Calculated properties

Calculations on Pa3Si (space group Pm-3m) with DFT (r2SCAN) yield an energy of formation of -0.3 eV/atom. Calculations on HgZnS2 (space group P3m1) (temperature: 300, grain: 20) with Boltzmann equation in PET-MAD, on a structure that the potential relaxed and DFT didn't yield a share of the lattice thermal conductivity that is tunnelling between modes at 300 K by the Boltzmann equation in a learned potential of 6.00 %, a share of the heat-carrying phonons' scattering that is by four-phonon collisions at 300 K by the Boltzmann equation in a learned potential of 24.0 %, a free path beyond which half of the heat is carried at 300 K by the Boltzmann equation in a learned potential of 8.6 nm, a lattice thermal conductivity along a at 300 K by the Boltzmann equation in a learned potential of 1.91 W/(m K), a lattice thermal conductivity along b at 300 K by the Boltzmann equation in a learned potential of 1.91 W/(m K) and a lattice thermal conductivity along c at 300 K by the Boltzmann equation in a learned potential of 1.17 W/(m K). Calculations on potassium orthovanadate (space group I-42m) with r2SCAN+rVV10 yield a net moment of 0.0 μB/atom. With r2SCAN+rVV10, we obtain for CsCuAu2S2 (space group C2/m) a density of 6.65 g/cm³, an energy above competing phases of 10 meV/atom and a cohesive energy of 3.64 eV/atom. Calculations on HgIn6Te4 (space group P-1) with r2SCAN+rVV10 yield a density of 6.95 g/cm³, an energy above competing phases of 98 meV/atom, a cohesive energy of 2.65 eV/atom and a states at Fermi level of 0.31 per eV per atom. Calculations on SrNiAl4 (space group Cmcm) with DFT (r2SCAN) yield a density of 3.78 g/cm³, an energy above competing phases of 76 meV/atom, a cohesive energy of 3.83 eV/atom and a states at Fermi level of 0.31 per eV per atom. Calculations on SiTe (space group Cmc21) with r2SCAN, of the electrons alone, at long wavelengths yield a birefringence of 0.464 and a refractive index of 3.267. With strained cells' stresses (r2SCAN+rVV10), we obtain for 1T-SnSe2 (space group P-3m1) a longitudinal modulus, as AMSET was given it of 59 GPa. Calculations on Y5As4S (space group Immm) with r2SCAN with the coupling to phonons yield a Sommerfeld coefficient γ in r2SCAN, with any correction for spin-orbit coupling of 4.97 mJ/(mol K²). Calculations on NaAuGe (space group Imm2) with DFT (r2SCAN) yield a net moment of 0.0 μB/atom. With linear response in r2SCAN, we obtain for pyrite-type palladium diarsenide an electron-phonon coupling λ of 0.10. Calculations on the (001) surface of Ba3Ga3Si (space group Imm2) with DFT (r2SCAN) yield a surface energy of 0.3 J/m2. With r2SCAN with the coupling to phonons, we obtain for Ta2Co (space group I4/mcm) a Sommerfeld coefficient γ in r2SCAN of 8.08 mJ/(mol K²). Calculations on ScAl3N4 (space group Cm) with hybrid DFT (HSE06) yield a calculated band gap of 5.0 eV. With r2SCAN+U, we obtain for BaMn2O4 (space group Pbcn) a shear modulus of 41 GPa and a Young's modulus of 107 GPa. Calculations on Lu2Mo4O15 (space group P2_1/c) with DFT (r2SCAN) yield a lattice thermal conductivity along a at 300 K by the Boltzmann equation in r2SCAN of 1.30 W/(m K), a lattice thermal conductivity along b at 300 K by the Boltzmann equation in r2SCAN of 1.37 W/(m K), a lattice thermal conductivity along c at 300 K by the Boltzmann equation in r2SCAN of 1.03 W/(m K), a free path beyond which half of the heat is carried at 300 K by the Boltzmann equation in r2SCAN of 14.6 nm, a mean lattice thermal conductivity with one isotope of each element at 300 K by the Boltzmann equation in r2SCAN of 1.23 W/(m K) and a share of the heat-carrying phonons' scattering that is by four-phonon collisions at 300 K by the Boltzmann equation in r2SCAN of 31.3 %.